Computed values

With r²SCAN, we obtain for a (110)-oriented tetragonal AlNbO₄ surface [I4₁md, No. 109] (9.1 Å thick) a theoretical band gap of 3.02 eV.
Calculations on tetragonal HgGaAlTe₄ [I4̄, No. 82] with r2SCAN+SOC yield a theoretical widest gap near the Fermi level of 1.226 eV and a theoretical gap between filled and empty levels of 1.226 eV.
With HSE06, we obtain for a neutral missing O atom (v_O) (site 1 of 3) in monoclinic La₆CO₅ [C2/m, No. 12] (36-atom cell, chemical potentials of the pure elements) (remark: doubtful: it includes the strain energy of another functional's geometry) a formation energy of 6.31 eV.
Calculations on rhombohedral YNiCuZn [R3m, No. 160] with HSE06 yield a theoretical band gap of 0.00 eV.